Simulation summary

Task: estimate the PBEsol+D3(BJ) result for the (11-20) surface of AlH3 (space group R-3c) (11.2 Å film) (remark: doubtful: it includes the strain energy of another functional's geometry).
Answer: specific surface energy 0.87 J m-2

Task: estimate the DFT (PBEsol) result for Ga substituting for Al (site 5 of 6) in Ti2CoAl3 (space group Pmm2) (16.7% Ga).
Answer: lattice parameter along the a axis 3.794 angstrom, unit-cell parameter b 3.895 angstrom, lattice parameter c 11.64 angstrom, mean dopant–neighbour distance over the 12 closest atoms 2.685 angstrom and atomic volume change ΔΩ/Ω_0 -0.667 %

Q: What does DFT (PBEsol) give for TiVO4 (space group P-421m)?
A: The lattice parameter along the a axis is 4.562 angstrom, the lattice parameter c is 5.771 angstrom, the mass density is 4.503 g cm⁻³, the average distance from each atom to its closest neighbor is 1.898 angstrom and the mean bond length at the V site for 6-fold coordination is 1.912 angstrom.

Q: What does DFT (PBEsol) give for TaSiAs (space group P4/nmm) (under +1% of biaxial strain in the (001) plane)?
A: The mean density of states in a window of roughly ±0.4 eV centred on E_F is 0.247 states/eV per atom.

Task: estimate the DFT (PBE) result for the (100) PbSi₂C₃ surface (space group Imm2) (8.2 Å film).
Answer: specific surface energy 2.02 J m-2

Q: What does DFT (PBE) give for C substituting for N (site 1 of 2) in Ti4N4SO (space group Cm) (1 in 12)?
A: The total spin moment m_s of the cell is 1 μB and the maximum local spin moment is 0.317 μB.

Q: What does DFT (PBE) give for the (111) Ge-I surface (19.7 Å film, hydrogen-capped)?
A: The γ (relative to bulk and molecular H₂) is 0.312 J m-2.

Q: What does PBE+D3(BJ) give for a neutral missing gallium atom (next to 1 Ga and 3 S) in ordered GaSe₀.₅S₀.₅ (space group P6̄m2) (32-atom cell)?
A: The mean outward NN displacement Δr around the defect is 0.066 angstrom and the maximum host-atom displacement Δr_max is 0.864 angstrom.

Task: estimate the DFT (PBE) result for antimony incorporated on the silicon sublattice (site 2 of 2) in 4H-SiC (1 in 16).
Answer: computed largest energy gap near the Fermi level 2.054 eV and computed electronic gap between occupied and empty levels 0.000 eV
Experiment gives undoped SiC (4H, P63mc) a band gap of 3.3 eV (approximate).

Q: What does DFT (LDA) give for a neutral missing tungsten atom (site 2 of 2) in W₃NbSe₈ (space group P6̄m2) (36-atom cell)?
A: The mean density of states in a window of roughly ±0.4 eV centred on E_F is 0.482 states/eV per atom.

Task: estimate the DFT (LDA) result for a thin (101)-oriented layer of NiRuSi₄ (about 13 Å thick ({111} on the underlying cubic axes), with Al for the outermost Si).
Answer: computed band gap 0.00 eV

Task: estimate the DFT (r2SCAN) result for Th₃Ge₂ (space group P4/mbm).
Answer: mean density of states in a window of roughly ±0.2 eV centred on E_F 0.829 states/eV per atom